First-principles data

Compound, Symmetry, System, Method, Remark, Result
NiCr2S4, C2/m, "neutral S vacancy, site 4i at 0.37 0 0.02, S-rich", r²SCAN, -, unrelaxed formation energy 3.11 eV
russellite Bi₂WO₆, -, "neutral O vacancy, lattice site 4a (0.24 0.5 0.78), μ_O at the O-rich limit", r²SCAN, -, unrelaxed formation energy 4.18 eV; change of net moment 0.0 μB
Sc5Pd4Ag, P4/mmm, "neutral Pd vacancy, site 2h at 0.5 0.5 0.1, Pd-rich", r²SCAN, -, unrelaxed formation energy 2.23 eV; change of net moment 0.0 μB
Cu₂Au₆Al, Fmmm, "neutral Cu vacancy, Cu-rich growth conditions", r²SCAN, -, unrelaxed formation energy 0.48 eV; change of net moment 0.0 μB
3R-CuInO₂, -, "neutral O vacancy, O-rich growth conditions", r²SCAN, -, unrelaxed formation energy 4.57 eV; change of net moment 0.0 μB
Sc2TiRh5B2, P4/mbm, "neutral B vacancy, B-rich", r²SCAN, -, unrelaxed formation energy 1.17 eV; change of net moment 0.0 μB
Ag2CuPS4, I-4, "neutral Cu vacancy, Cu-rich", r²SCAN, -, unrelaxed formation energy 0.97 eV
NiGa₅, I4/mcm, "neutral Ni vacancy, Ni-rich growth conditions", r²SCAN, -, unrelaxed formation energy 1.88 eV; change of net moment 0.0 μB
LiErO₂, P2₁/c, "neutral O vacancy, lattice site 4e, (x, y, z) = (0.49, 0.17, 0.16), at the O-rich chemical potential", r²SCAN, -, unrelaxed formation energy 7.14 eV; change of net moment without 4f moments 0.0 μB
SrNb₄O₁₁, P6₃22, "neutral O vacancy, 4f position, fractional coordinates 1/3, 2/3, 0.03, oxygen-rich environment", r²SCAN, -, unrelaxed formation energy 5.39 eV; change of net moment 0.0 μB
Mg₅TeSe₄, I4̄m2, "neutral Se vacancy, 4f position, fractional coordinates 0, 0.5, 0.64, Se-rich chemical potential", r2SCAN+rVV10, -, unrelaxed formation energy 4.88 eV; change of net moment 0.0 μB
Cd₇ZnTe₈, F4̄3m, "neutral Zn vacancy, Zn-rich growth conditions", r2SCAN+rVV10, -, unrelaxed formation energy 2.86 eV; change of net moment 0.0 μB
CoIr₇, Fm3̄m, "neutral Co vacancy, Co-rich growth conditions", r²SCAN, -, unrelaxed formation energy 1.58 eV; change of net moment -2.4 μB
NbNi₄P₁₆, C2/c, "neutral P vacancy, 8f site at (0.21, 0.44, 0.05), P-rich conditions", r²SCAN, -, unrelaxed formation energy 1.45 eV; change of net moment 0.0 μB
AgZnPO₄, P2₁/c, "neutral Ag vacancy, Ag-rich growth conditions", r²SCAN, -, unrelaxed formation energy 1.59 eV
CuBSeS, Cc, "neutral Se vacancy, Se-rich", r²SCAN, ends as Cu on Se's site beside a vacancy of Cu, unrelaxed formation energy 4.21 eV; change of net moment 0.0 μB